Computed values

crystal, symmetry, system, theory, remark, result
hydrolysis of the Si–N bond in the SiCN cluster model SiF₃-N(CH₃)SiH₃ by H2O in aqueous solution, -, "associative pathway in pure water, 3 extra explicit H2O", PBE0-D3(BJ)/SMD//B3LYP-D4, "this method missed its lab check; no saddle was found, so a constrained structure stands in for it", "TS3 free energy vs. free reactants (Si-N bond rupture, 25 °C) -14.1 kJ/mol"
amorphous In2O3, -, "O atom (bonded to 4 In at 2.16 to 2.20 Å), defect-free, quenched sample 6", r2SCAN with semicore states, such values missed their lab check; a learned potential made the glass, ¹⁷O C_Q 1.14 MHz
amorphous oxide of Ga and Zn in the atomic ratio 1:1, -, "Ga atom (bonded to 4 O; 3.53 Å from the defect) at an O vacancy holding one H (charge +1; as H on metal; the missing O was bonded to 2 Ga and 1 Zn; nearest metals Ga at 1.8 Å, Zn at 2.0 Å, Ga at 2.8 Å, Ga at 3.5 Å and Ga at 3.6 Å)", LAK on r2SCAN geometries, "such values missed their lab check; a learned potential made the glass; the sign means little, as η is near 1", nuclear quadrupole coupling constant C_Q of ⁷¹Ga -27.6 MHz
yttrium aluminum garnet (Y₃Al₅O₁₂), -, nickel in an interstitial position, DFT (r2SCAN), -, distance between Ni and its nearest neighbor O in the +4 charge state 1.80 angstrom; distance between Ni and its nearest neighbor O in the +2 charge state 1.86 angstrom; distance between Ni and its nearest neighbor O in the 0 charge state 1.79 angstrom
LaAlO₃ in non-crystalline form, -, "one Ne atom, at one cell's bottleneck, in a ring of 1 Al, 3 La and 4 O atoms, centred 1.68 Å from the nearest atom of the undisturbed glass, closest contact Ne to O 2.40 Å", r2SCAN on r2SCAN+rVV10 geometries, not checked against measurements; a learned potential made the glass; bonds of the glass change; a structure isn't fully relaxed; a lower site may be missing, "overall diffusion barrier along the optimal minimum-energy path (MEP) through the glass, referenced to the lowest-energy site 1.25 eV"
WSi2, I4/mmm, "Ir on W's site, rich limits set by the pure elements or spontaneous vacancies, ignoring other compounds", DFT (r2SCAN), not checked against measurements; may not be converged with the cell's size, "defect formation energy of dissolved Ir, W-rich chemical potentials, bulk Ir reference 1.20 eV; defect formation energy of dissolved Ir, Si-rich chemical potentials, bulk Ir reference 0.26 eV"
aluminum nitride AlN, -, "osmium incorporated on the aluminum sublattice, charge +2, spin 1/2, about Cs symmetry, nucleus: N with 1 Os at 1.94 Å and 3 Al at 1.94 to 1.95 Å, 1.94 Å from the atom with the most spin", DD-PBE0 on HSE06 geometries, "the sign means little, as η is near 1", quadrupolar coupling constant C_Q for nitrogen-14 -2.34 MHz
reaction Al(CH3)3* → Al(CH3)2* + CH3* on Rh(111) precovered with 1.3 hfac per nm², -, "1.57 nm² cell, hfac: hexafluoroacetylacetonate", rev-vdW-DF2, this method missed its lab check on clean surfaces' barriers, E_TS relative to the gas-phase reactant -2.26 eV